First-principles data

The reaction Si-H + HF → Si-F + H2 of one molecule with one Si-H bond in a-SiCN:H with 21 at.% H (modeled as Si46N32C26H28) (at one 1.48 Å bond picked for a low product, with the attacked Si bonded to 1 H and 3 N, and the leaving H to 1 Si, in the product) was studied in r2SCAN+rVV10 (remark: the glass is a bond-switching model), where its interatomic distance from the attacked Si center to the F of the reacting molecule equals 1.61 angstrom.

The reaction Si-H + HF → Si-F + H2 of one molecule with one Si-H bond in amorphous H12Si108 (a-Si:H, 10 at.% H) (at one 1.49 Å bond picked as typical, with the attacked Si bonded to 2 H and 2 Si, and the leaving H to 1 Si, in the product) was studied in r2SCAN+rVV10 (remark: a learned potential made the glass), where its interatomic distance from the attacked Si center to the F of the reacting molecule equals 1.63 angstrom.